DFT results

According to DFT (PBEsol), thortveitite-type scandium pyrogermanate (C2/m) (-1.5% biaxial strain in the (100) plane) has a volume of 12 Å³ per atom.
At the GW (G0W0 from r2SCAN) level, Cd3SbBr3 (Pm) shows a theoretical band gap of 1.7 eV.
At the HISS level, antifluorite magnesium germanide (Fm-3m) shows a theoretical smallest direct gap of 2.070 eV. Experiment gives Mg2Ge (Fm-3m) a smallest direct gap of 1.64 eV (antifluorite, E0 transition at k = 0, tentative assignment, electroreflectance).
According to PET-OMat-S (machine-learned potential), Pd2Co3In3 (P-62m) (remark: without LO-TO splitting) has a top optical phonon of 276 cm⁻¹.
At the r2SCAN+D3(BJ)-ATM level, InGaAl4P2As4 (Cm) (+3% biaxial strain in the (100) plane, other dimensions held) shows a theoretical smallest direct gap of 1.571 eV.
At the MS2 level, MgSc2In (Pmmm) shows an energy of formation of -0.3 eV per atom.
According to LAK, Co2PtNiAlSi (I2_12_12_1) (-1.5% biaxial strain in the (100) plane, other dimensions held) has a density of states within about 0.4 eV of the Fermi level of 0.731 states/eV per atom.
At the BEEF-vdW level, SrIrZnCd (Cm) shows a volume of 25 Å³ per atom.
According to DFT-LDA, zinc-blende MgSe (F-43m) has a theoretical band gap of 2.3 eV. In experiments on it, the band gap is 4.0 eV (zincblende).
According to r2SCAN meta-GGA, ScRuPtSn (I-4m2) has a density of states within about 0.2 eV of the Fermi level of 0.251 states/eV per atom, a mean Fermi velocity of 7.778 10⁵ m/s, a Drude plasma energy (mean over directions) of 4.968 eV, a Drude plasma energy (in the basal plane) of 2.340 eV, a Drude plasma energy (along c) of 7.942 eV and a resistivity times mean free path, ρλ (mean over directions) of 16.07 10⁻¹⁶ Ω m².
At the TASK level, Na3BiSb2Te6 (C2/m) (remark: doubtful) shows a hole mass (harmonic mean over directions) of 0.585 m_e.
At the HSE06 hybrid DFT level, AgTlS (P4/nmm) shows a mean electron mass of 0.19 electron masses.
According to DFT-LDA, C3Si5 (I-42m) has a highest zone-centre vibration of the computed cell of 748.1 cm⁻¹.
At the LAK level, ZrMoGe4 (Cmmm) shows a volume of 17 Å³ per atom.
According to B1WC, TiRhAs (F-43m) (+2% uniaxial strain along [111]) has a theoretical band gap of 1.7 eV.
According to vdW-DF2, K2CaTiS4 (P2/m) has a volume of 25 Å³ per atom.
At the r2SCAN meta-GGA level, CuHg2AlTe4 (I-4) shows an energy of formation of -0.3 eV per atom.
At the DFT-LDA level, Cs3PS3 (R3m) (remark: doubtful: it includes the strain energy of another functional's geometry) shows an energy of formation of -1.1 eV per atom.
At the r2SCAN+SOC level, NbAu (Pmma) (on the lattice of NbPt) shows a density of states within about 0.2 eV of the Fermi level of 0.650 states/eV per atom.
According to r2SCAN meta-GGA, MgPbZnSe3 (P3m1) has a theoretical smallest direct gap of 1.640 eV.
According to DFT (PBEsol), Pb3ZnSTe3 (Amm2) has a shear modulus (Hill average) of 16.84 GPa, a Young's modulus (Hill average) of 43.74 GPa, a Poisson's ratio (Hill average) of 0.298, a longitudinal speed of sound in a polycrystal of 2.815 km/s, a transverse speed of sound in a polycrystal of 1.509 km/s and an elastic Debye temperature of 159.8 K.
According to DFT-LDA, Zn4S2SeTe (I-42m) has an energy of formation of -0.7 eV per atom.
According to EAM (force field), W5Fe (P4/mmm) has an elastic constant C44 of 140.1 GPa, a Poisson's ratio (Hill average) of 0.283, a longitudinal speed of sound in a polycrystal of 5.049 km/s, a transverse speed of sound in a polycrystal of 2.777 km/s and an elastic Debye temperature of 372.1 K.
At the WC level, ZrTa3C4 (Pm-3m) shows a volume of 11 Å³ per atom.
At the SOGGA level, LaYAgZn (F-43m) (remark: without LO-TO splitting) shows a top optical phonon of 131 cm⁻¹.
At the r2SCAN+rVV10 level, K5AuI4 (C2/m) shows an energy of formation of -1.5 eV per atom.
According to PET-OMAD-S (machine-learned potential), Ag2HgGeSe4 (I-42m) has an elastic constant C44 of 19.87 GPa, a Poisson's ratio (Hill average) of 0.386, a longitudinal speed of sound in a polycrystal of 3.296 km/s, a transverse speed of sound in a polycrystal of 1.423 km/s and an elastic Debye temperature of 161.8 K.
At the DFT (PBEsol) level, SrS2 (strontium disulfide) (I4/mcm) shows a shear modulus (Hill average) of 30.96 GPa, a Young's modulus (Hill average) of 78.06 GPa, an elastic constant C11 of 87.31 GPa, an elastic constant C12 of 54.79 GPa and an elastic constant C13 of 28.00 GPa.
According to r2SCAN meta-GGA, K3NaN4Br2 (Cm) (on the lattice of K3NaN4Cl2) has a lowest optical phonon at the zone centre (negative if imaginary) of 60.36 cm⁻¹.
At the r2SCAN+rVV10 level, ScIrPtSn (I-4m2) shows a density of states within about 0.2 eV of the Fermi level of 0.196 states/eV per atom and a mean Fermi velocity of 3.554 10⁵ m/s.
At the DFT (PBEsol) level, RuAg (P3m1) shows a volume of 15 Å³ per atom.
At the HSE06 hybrid DFT level, cubic sodium antimonide (Fm-3m) (+1% uniaxial strain along [001]) shows a theoretical smallest direct gap of 1.081 eV, an energy relative to the unstrained cell of -0.059 meV/atom and a uniaxial stress, positive in tension of 0.097 GPa. Measurements on unstrained Na3Sb (α, P63/mmc) find a band gap of 1.1 eV.